We ran r2SCAN meta-GGA on a (0001) slab of Bi3AsSe3 (space group R3m, rhombohedral) and found that its γ_surf is 0.1 J/m².

When the (100) surface of Cu7Ge (space group P21/m) is calculated with r2SCAN meta-GGA, the γ_surf is 1.2 J/m².

We ran r²SCAN+rVV10 on a (113) slab of Cu16Cd7FeSn8Te16S16 (space group Fmm2, orthorhombic) (remark: may be polar) and found that its γ_surf is 0.5 J/m².

When the (0001) surface of MnPd5 (space group P-62m) is calculated with r2SCAN meta-GGA, the γ_surf is 1.5 J/m².

When a (211) slab of HfAu2 (space group I4/mmm, tetragonal) is calculated with DFT (PBEsol), the γ_surf is 1.7 J/m².

We ran r²SCAN+U on a (100) slab of double perovskite Ba2MnMoO6 and found that its γ_surf is 1.1 J/m².

When a (010) slab of Mg2Pt5Ge (space group Pbam, orthorhombic) is calculated with r2SCAN meta-GGA, the γ_surf is 1.7 J/m².

We ran DFT-LDA on a (01-15) slab of Zr8C4O3 (space group R-3m, rhombohedral) and found that its γ_surf is 2.1 J/m².

We ran r2SCAN meta-GGA on a (110) slab of SrMg7Cd24Te32 (space group Fmm2, orthorhombic) and found that its γ_surf is 0.7 J/m².

When a (010) slab of YPd (space group Cmcm, orthorhombic) is calculated with r2SCAN meta-GGA, the γ_surf is 1.0 J/m².

We ran r2SCAN meta-GGA on a (010) slab of SiTe (space group Cmc21, orthorhombic) and found that its γ_surf is 0.0 J/m².

When a (10-11) slab of Sc2NH (space group P3m1, trigonal) is calculated with DFT (PBEsol), the γ_surf is 1.2 J/m².

When a (201) slab of Nb6GeSb (space group Pm-3, cubic) is calculated with r2SCAN meta-GGA, the γ_surf is 2.1 J/m².

When a (110) slab of Al5As3Se3 (space group Pmm2, orthorhombic) is calculated with r2SCAN meta-GGA, the γ_surf is 0.9 J/m².

We ran r2SCAN meta-GGA on a (110) slab of LiNdO2 (space group P21/c, monoclinic) and found that its γ_surf is 1.0 J/m².

We ran r²SCAN+rVV10 on the (10-10) surface of Y3SiN2 (space group P63/mmc) and found that its γ_surf is 1.2 J/m².